[r2SCAN meta-GGA] amorphous InGaZnO4, 11 O atoms (those within 4 Å of the defect) at an O vacancy holding one H (charge +1; as H on metal; the missing O was bonded to 1 In, 1 Ga and 1 Zn; nearest metals Ga at 1.8 Å, Zn at 2.1 Å, In at 2.4 Å, Zn at 3.0 Å and Ga at 3.5 Å) (remark: not checked against measurements; a learned potential made the glass; includes a lasting rearrangement of the glass; without the cell's charged background, about 0.2 eV higher per unit of positive charge): site-averaged initial-state O 1s CLBE shift relative to the same sites without the defect = 0.15 eV